Compound, Space group, Method, Remark, net magnetic moment μ [μ_B/atom]
LaNiRuSi2, I-4m2, r²SCAN, -, 0.00
PbS4SnTl2, P2_12_12, r2SCAN+rVV10, -, 0.00
BeFO3P, P222_1, r2SCAN+rVV10, -, 0.00
Br3RbTl, P-1, r2SCAN+rVV10, -, 0.00
Mn3TeO6, R-3, r2SCAN+U, -, 0.00
F3H2P, R3, r2SCAN+D4, -, 0.00
Mo2NaO4, C2/m, r2SCAN+rVV10, -, 0.00
Mg2VO4, P4122, r2SCAN+U, the magnetic order is undecided, 0.14